First-principles data

compound, space group, system, method, result
Ir6WMoGe8, R3, under 8 GPa pressure, DFT (LDA), mean density of states in a window of roughly ±0.4 eV centred on E_F 0.496 states/eV per atom
NpBi2, Cmce, -, DFT (r2SCAN), mean density of states in a window of roughly ±0.4 eV centred on E_F 0.634 states/eV per atom; spin polarization around the Fermi energy 40.72 %; maximum atom-resolved spin moment 3.819 μ_B
HfZr3Zn2Al6, R3m, -, DFT (PBEsol), mean density of states in a window of roughly ±0.4 eV centred on E_F 0.509 states/eV per atom
SnGe5, P21/m, "+1.5% (001) biaxial strain, out-of-plane dimension fixed", hybrid DFT (HSE06), mean density of states in a window of roughly ±0.4 eV centred on E_F 0.030 states/eV per atom
CsCl-type cobalt monosilicide, Pm-3m, magnetic ordering: ferromagnetic, hybrid DFT (HSE06), mean density of states in a window of roughly ±0.4 eV centred on E_F 0.105 states/eV per atom; spin polarization around the Fermi energy 47.11 %; maximum atom-resolved spin moment 1.078 μ_B
Ta3TiSSe7, Pm, -, optB88-vdW, mean density of states in a window of roughly ±0.4 eV centred on E_F 0.665 states/eV per atom
Al2Ti4CN, P-31m, under 20 GPa pressure, DFT (PBEsol), mean density of states in a window of roughly ±0.4 eV centred on E_F 0.395 states/eV per atom
MgZr2ScRu2, I4/mmm, -, TPSS, mean density of states in a window of roughly ±0.4 eV centred on E_F 0.627 states/eV per atom